First-principles data

We ran DD-r2SCAN on C on Si's site next to Hf on Si's site in beta-Si3N4 [P63/m] (in its lowest form at each charge) (remark: not checked against measurements) and found that its Ω_rel at q = 0 is 5.0 Å^3, its formation energy sensitivity to equibiaxial tensile strain in the (001) plane for the defect with charge 0, ∂E_form/∂ε is -268 meV/%, its strain sensitivity of the defect formation energy under [100] uniaxial tensile stress, signed minimum over orientations (q = 0) is -253 meV/% and its strain sensitivity of the defect formation energy under [100] uniaxial tensile stress, signed maximum over orientations (q = 0) is 40 meV/%. When Pt(Ti) in rutile TiO₂ [P4₂/mnm, #136] (net magnetization 1 μB (q = -1), 0 μB (q = -2)) is calculated with r²SCAN (remark: the spin is unsure; depends on the cell's size; such barriers missed their lab check, and real ones can be far lower), the classical barrier for electron capture at charge state -1 (configuration-coordinate diagram) is 0.04 eV and the electron capture barrier from Marcus theory (initial charge state -1) is 0.04 eV. We ran DD-RSH-CAM on Cu(Si) in tetragonal HfSiO₄ [I4₁/amd, #141] (remark: less sure for a partly filled d or f shell; a charge may not be stable; this method missed its lab check) and found that its (1+/0) defect level above the top of the valence band is 2.10 eV, its (1+/0) defect level below the bottom of the conduction band is 6.79 eV, its (0/1-) defect level above the top of the valence band is 2.23 eV and its (0/1-) defect level below the bottom of the conduction band is 6.66 eV. When the reaction Co* + 2 Cl* + PEt3(g) → CoCl2(PEt3)(g) at the added Co atom (originally bonded to 4 Cl) on CoCl₂(101̄4) with one added CoCl₂ unit (cell area 1.49 nm²) is calculated with HSE06-D3(BJ)//r2SCAN+rVV10 (remark: not checked against measurements; another spin state is close in energy), the total reaction energy per atom removed is -0.15 eV. When S(O) in β-Ga₂O₃ (on O bonded to 3 Ga at 1.91 Å on average, magnetization 0 μB per cell at charge +4 and 1 μB per cell at charge +3, not the lowest-energy form at charge +4) is calculated with HISS (remark: it has rearranged away from the named sites; the same atoms are lower as another defect; a lower electronic state was found; one charge is never the lowest (negative U); such values missed their lab check), the Franck–Condon energy E_FC in final charge state +4, from the ground-state geometry of initial charge state +3 is 3.67 eV. When AlI3 adsorbed on Al-terminated Al3Ti(110) precovered with 3.6 N(CH3)2 per nm² (1.4 nm² cell) is calculated with RPBE//rev-vdW-DF2 (remark: the same calculation in rev-vdW-DF2 missed its lab check on clean surfaces; the layer rearranges into a higher form than its reference, and a lower one may exist; an adsorbed state may be short-lived; it may split as it lands), the adsorption energy difference from the bare surface (positive if weaker) is 2.08 eV. When the reaction B-O + H2S → B-SH + H-O of one molecule with one B-O bond in Si₂₈B₆P₄O₇₅ model of BPSG with three B and two P for every 14 Si (for one 1.37 Å B–O bond chosen for a low-energy transition state, attacked B bonded to 3 O, leaving O bonded to 1 B and 1 Si with a bond angle of 127°) is calculated with r2SCAN+rVV10 (remark: barely checked against measurements; the glass is a bond-switching model; probably about 0.2 eV too low, to judge by coupled cluster on molecules), the ΔE‡ (relative to the separated gas molecule and glass) is 1.04 eV and the activation barrier ΔE‡ referenced to the molecule's most stable precursor state at the bond is 1.19 eV. When bond scission in SiClF* yielding SiCl* + F* on Si-terminated HfSi(210) (axes chosen so that b < c < a) is calculated with harmonic transition-state theory on optB88-vdW//rev-vdW-DF2 (remark: the same calculation in rev-vdW-DF2 missed its lab check on barriers), the decadic logarithm of the forward rate coefficient in s⁻¹ at 200 °C is 9.3, the decadic logarithm of the forward rate coefficient in s⁻¹ at 300 °C is 10.0, the decadic logarithm of the forward rate coefficient in s⁻¹ at 400 °C is 10.4 and the log10 of the reverse rate coefficient in s⁻¹ per surface site at 300 °C, for unit coverages of the reacting species is 7.2. We ran RPBE on r2SCAN geometries on Bi diffusion via vacancies in trigonal Ni₂Al₃ [P3̄m1, #164] (Al sublattice, paired with V_Al, rich limits at the elemental references or the onset of spontaneous vacancy formation, other compounds not considered) (remark: the same calculation in r2SCAN missed its lab check; an upper bound; diffusion in real samples may be far faster) and found that its E_a for diffusion, equilibrium c_v, Ni-rich is 2.33 eV and its E_a for diffusion, equilibrium c_v, Al-rich is 3.33 eV. We ran CCSD(T)//ωB97X-D3(BJ) on gaseous HfF4(CO) (name: carbonyltetrafluorohafnium) (remark: not checked against measurements) and found that its ionization energy without geometry relaxation is 14.49 eV, its EA_ad is 1.05 eV and its vertical photodetachment energy of the anion is 2.33 eV. We ran rev-vdW-DF2//r2SCAN+rVV10 on the etch step H2O2(g) → H2O (near the surface, with no covalent bond to it) + O (on the site's neighbour Ge and a further Ge), with the surface's Ge-Ge parted (the first reaction of H2O2 near the Si-Ge back bond of (*Ge)(*GeH)(*Si)SiH) on Si0.5Ge0.5(100)-(2×1), with one H on each dimer atom (near the site: one Ge that starts bonded to Si at 2.40, Ge at 2.43, Ge at 2.45 and Ge at 2.45 Å, 1.22 nm² cell) (remark: not checked against measurements; one random arrangement of the alloy) and found that its adsorption energy E_ads before reaction (negative = exothermic) is -0.30 eV. When Si–O bond scission in aqueous Si(GeH₃)₃-OH, a molecular model of SiGe, by H2O with the aid of H₃PO₄ (3 additional explicit water molecules, 1 M etchant, direct pathway without an adduct, not the lowest path found) is calculated with PBE0-D3(BJ)/SMD//B3LYP-D4 (remark: this method missed its lab check), the ΔG‡ at 25 °C (maximum rise in G from the reactants or any prior minimum) is 85.4 kJ mol⁻¹. We ran HSE06 on H adatom on a freestanding WSi₂N₄ monolayer and found that its favoured charge state q for E_F in the middle of the gap is -1 e, its maximum stable defect charge q_max is 1 e and its lowest stable charge state is -1 e. We ran PBE0-D3(BJ)/SMD//B3LYP-D4 on Ti–N bond breaking by acid (H₃O⁺) hydrolysis at an oxidized titanium nitride surface in water (cluster model: TiF₃-NH₂) (hydrolysis in 1 M etchant with 3 extra explicit solvent waters) (remark: this method missed its lab check; includes the metal's uptake of water; the metal may hold too few waters) and found that its ΔG of the reactant complex vs. separated reactants (25 °C) is -80.8 kJ mol⁻¹, its relative Gibbs free energy of the Ti–N cleavage TS at 25 °C (separated reactants = 0) is -9.9 kJ mol⁻¹ and its G_rel of the product complex (25 °C, reference: infinitely separated reactants) is -109.8 kJ mol⁻¹. We ran r2SCAN+rVV10 on the band of the bend of CH bonded to two C and two Mo (the 7th highest in wavenumber of 7 such; 3 modes per cell) at the reacting site before the step C5H5* → C5H4* + H* (earlier: Cp is adsorbed alone) on uncovered (110) face of molybdenum (simulation cell of 1.1 nm²) (remark: not checked against measurements) and found that its surface-normal component of the infrared intensity per cell is 4.9 km/mol. We ran PBE0-D3(BJ)//ωB97X-D3(BJ) on the reactant complex of the gas-phase abstraction Pt(MeCp)(CH3)3 + CF3 → Pt(cyclo[C(CH2)CHCHCHCH])(CH3)3 + CHF3 (doublet spin state) (remark: not checked against measurements) and found that its ΔH(298 K) relative to separated reactants is -3.4 kJ mol⁻¹.